Computed values

When TiO2 (phase not stated) is measured, the electron affinity is 4.1 eV. With hybrid DFT (HSE06), we obtain for TiO2-II(010) (11.0 Å thick layer) an electron affinity (EA) of 4.0 eV.
With DFT (PBEsol), we obtain for ordered SnSe0.5Te0.5(11-20) (space group R-3m, No. 166) (4.3 Å thick layer) a calculated minimum direct band gap of 1.142 eV.
Calculations on a neutral Cu interstitial in TaMoS2Te2 (space group P-6m2) (24-atom cell) with PBE+D3(BJ) yield a density of states within about 0.4 eV of the Fermi energy of 0.569 states/eV per atom.
Calculations on ilmenite SnZnO3(0001) (9.5 Å thick layer) with DFT (PBEsol) yield a VBM depth below vacuum of 7.1 eV.
Calculations on VWO4(100) (space group Cmmm, No. 65) (10.0 Å thick layer) with MACE-MPA-0 (machine-learned potential) yield a surface formation energy of 1.3 J m⁻².
With DFT (r2SCAN), we obtain for a Ce_{In} center in corundum-type In2O3 (1/12 substitution) (remark: doubtful: it includes the strain energy of another functional's geometry) a substitution energy of -4.3 eV.
With PBEsol+D3(BJ), we obtain for a Zn_{Ga} center in ordered In0.75Ga0.25Se0.5S0.5 (space group P3m1, No. 156) (biaxial ε∥ = -3% on (0001), doping level 1/4) (remark: doubtful: it includes the strain energy of another functional's geometry) a substitution energy of 1.0 eV.
Calculations on a P_{Si} center (site 6 of 7) in ordered Ge0.125Si0.875 (space group R3m, No. 160) (1/28 substitution) with DFT (PBE) yield a substitution energy of 0.3 eV.
Calculations on AlGa2P3(100) (space group I-4m2, No. 119) (7.7 Å thick layer) with PBE+D3(BJ) yield a VBM depth below vacuum of 5.5 eV.
Calculations on AlGaNP(11-20) (space group P3m1, No. 156) (3.5 Å thick layer) with DFT (r2SCAN) (remark: doubtful: it includes the strain energy of another functional's geometry) yield a surface formation energy of 0.5 J m⁻².
With DFT (LDA), we obtain for ordered Zr0.5Hf0.5O2(010) (space group Pmmn, No. 59) (5.3 Å thick layer) a calculated band gap of 2.5 eV.
With DFT (PBE), we obtain for AuNi(10-10) (space group R-3m, No. 166) (4.1 Å thick layer) a mean nearest-neighbour distance of 2.509 Å, a z_max − z_min of the slab's atomic positions of 2.753 Å and a minimum atomic pair distance r_min of 2.344 Å.
Calculations on a neutral V_{Sb} center (site 2 of 2) in hexagonal GeSb4Te7 (36-atom cell, μi = μi(pure element)) with optB88-vdW (remark: doubtful: it includes the strain energy of another functional's geometry) yield a defect formation energy of 1.4 eV.
Calculations on AlGa5N6 (space group Cm, No. 8) with PBE0@PBE yield a calculated width of the largest electronic gap close to EF of 4.026 eV and a calculated energy gap between occupied and unoccupied states of 4.026 eV.
With DFT (PBE), we obtain for the (101) surface of LiMgN (space group P42/mmc) (11.5 Å film) (remark: doubtful: it includes the strain energy of another functional's geometry) a surface formation energy of 0.7 J m⁻².
Calculations on CdHgZr2S6 (space group R32) with DFT (LDA) yield an E_form of -1.1 eV/atom.
With DFT (PBE), we obtain for Cu2Co(110) (space group Fm-3m, No. 225) (5.9 Å thick layer) a mean nearest-neighbour distance of 2.364 Å, a z_max − z_min of the slab's atomic positions of 4.024 Å and a minimum atomic pair distance r_min of 2.341 Å.
With DFT (r2SCAN), we obtain for a neutral V_{As} center in ordered AlP0.5As0.5 (space group R3m, No. 160) (28-atom cell, μi = μi(pure element)) (remark: doubtful: it includes the strain energy of another functional's geometry) a defect formation energy of 4.4 eV.
With RPBE, we obtain for a sheet of YBiO2Cl2 (remark: doubtful: it includes the strain energy of another functional's geometry) a ΔE_mix vs. isostructural 2D BiOCl and 2D YOCl of 7.654 meV atom⁻¹.
Calculations on Ga substituting for Si (4-fold site) in Si2CGe (space group Pmn21) (1 in 16) with MACE-MPA-0 (machine-learned potential) yield a substitution energy of -0.2 eV.
With LAK, we obtain for a neutral N interstitial in Pt4GeSi3 (space group Pmc21) (32-atom cell, from the pure elements) (remark: doubtful: it includes the strain energy of another functional's geometry) a defect formation energy of 2.1 eV.
Calculations on a (001)-oriented film of Hg (roughly 8 Å in thickness, outermost Hg sites occupied by In) with DFT (PBEsol) (remark: doubtful) yield a density of states within about 0.2 eV of the Fermi energy of 0.549 states/eV per atom.
Calculations on Ga3P3H2 (space group R3m, No. 160) with hybrid DFT (HSE06) yield a calculated band gap of 2.3 eV.
With DFT (LDA), we obtain for ordered MgSe0.75S0.25 (space group Pm-3m, No. 221) an E_form of -1.3 eV/atom.